First-principles data

1. Pd3P in Pnma, No. 62: DFT-r2SCAN density 9.92 g/cm³, energy above competing phases -52 meV/atom, cohesive energy 4.43 eV/atom, states at Fermi level 0.32 per eV per atom [expt.: density 10.275 g/cm³ (x-ray)]
2. Ce2Ni4Ga3 in C2/m, No. 12: DFT-r2SCAN density 7.90 g/cm³, energy above competing phases 192 meV/atom, cohesive energy 4.26 eV/atom, states at Fermi level 1.19 per eV per atom
3. In7CrV8O32 in C2/m, No. 12: DFT-HSE06 density 4.60 g/cm³, energy above competing phases 5 meV/atom
4. Fe3Si2O8 in P21/c: DFT-r2SCAN density 4.14 g/cm³, energy above competing phases 88 meV/atom, cohesive energy 5.73 eV/atom [expt.: density 4.11 g/cm³ (laihunite, calculated from X-ray cell)]
5. Zn7PdHf8F48 in R-3, No. 148: PBE0 density 4.62 g/cm³, energy above competing phases 2 meV/atom
6. Th2Zn2Te in R-3m: DFT-r2SCAN density 9.21 g/cm³, energy above competing phases -60 meV/atom, cohesive energy 4.17 eV/atom, states at Fermi level 0.42 per eV per atom
7. bismoclite (BiOCl), non-spin-polarized: r²SCAN+rVV10 density 7.76 g/cm³, cohesive energy 3.74 eV/atom [expt.: BiOCl (bismoclite, P4/nmm): density 7.72 g/cm³]
8. Ga8ZrGe3Br32 in C2/m: HSE06+D3 density 4.14 g/cm³, energy above competing phases 60 meV/atom
9. SiAs4Se8 in P-4, No. 81: r²SCAN+rVV10 density 4.43 g/cm³, energy above competing phases 39 meV/atom, cohesive energy 3.15 eV/atom
10. Ni3Sb2Te2 in Cm, No. 8: DFT-r2SCAN density 8.08 g/cm³, energy above competing phases 59 meV/atom, cohesive energy 3.56 eV/atom, states at Fermi level 0.47 per eV per atom
11. NaSrBr3 in Cmcm, No. 63: DFT-r2SCAN density 3.89 g/cm³, energy above competing phases 6 meV/atom, cohesive energy 3.54 eV/atom
12. Ba3PdCd3 in C2/m, No. 12: DFT-r2SCAN density 5.86 g/cm³, energy above competing phases 17 meV/atom, cohesive energy 2.34 eV/atom, states at Fermi level 0.67 per eV per atom
13. MgCd2ZnSe4 in I-4, No. 82: DFT-r2SCAN density 4.93 g/cm³, energy above competing phases 8 meV/atom, cohesive energy 2.88 eV/atom
14. ScTi2N2 in R-3m: r²SCAN+rVV10 density 4.71 g/cm³, cohesive energy 6.49 eV/atom, states at Fermi level 0.558 per eV per atom
15. MgGa2SnAs4 in I-42m, No. 121: r²SCAN+rVV10 density 4.87 g/cm³, energy above competing phases 24 meV/atom, cohesive energy 3.35 eV/atom
16. PrIr3B2 in P6/mmm: r²SCAN+rVV10 density 15.02 g/cm³, energy above competing phases 24 meV/atom, states at Fermi level 0.19 per eV per atom